Computed values

Q: What does r²SCAN give for an In atom (with a share of the trapped electrons; neighbours O at 2.27, 2.41 and 2.46 Å; nearest metal Ga at 3.30 Å; 2.51 Å from the defect) at interstitial H (charge -1; as a hydroxyl; nearest metals Zn at 2.5 Å, In at 2.5 Å, In at 2.6 Å, Zn at 2.6 Å and In at 3.6 Å) in low-density amorphous InGaZnO4 (5.24 g/cm³) (remark: not checked against measurements; a learned potential made the glass; metals trap two of the electrons, and in HSE06 such forms are almost never as stable as charge +1; includes a lasting rearrangement of the glass; without the cell's charged background, about 0.2 eV higher per unit of positive charge; with the core hole its sign may differ)?
A: The initial-state In 1s binding-energy shift (relative to its element's mean in the defect-free film) is 0.18 eV and the initial-state In 1s binding-energy shift (relative to the same atom without the defect) is 0.17 eV.